Calculated properties

With HSE06 on r2SCAN geometries, we obtain for an O atom (bonded to 2 In, 1 Ga and 1 Zn; 3.46 Å from the defect) at an O vacancy holding one H (charge +1; as H on metal; the missing O was bonded to 2 In, 1 Ga and 1 Zn; nearest metals Ga at 2.0 Å, In at 2.3 Å, Zn at 2.3 Å, In at 2.4 Å and Zn at 3.3 Å) in amorphous-phase InGaZnO4 (remark: such values missed their lab check; a learned potential made the glass) a quadrupole coupling C_Q of ¹⁷O of 1.94 MHz.